crystal, space group, case, theory, remark, result
2H-WSSe, P63mc, "2D slab, 1 layer", DFT-LDA, -, energy of cleavage 0.23 J/m2
HfSnS4, Imma, -, DFT (PBEsol), doubtful: the gap is so narrow that the bands may be inverted, m_e* 0.16 m_0
WMo(010) surface, Imma, 4.4 Å film, DFT (PBEsol), -, E_vac − E_F 4.55 eV
SnO, Pmn21, "sheet, 3 layers", optB88-vdW, -, energy of cleavage 0.40 J/m2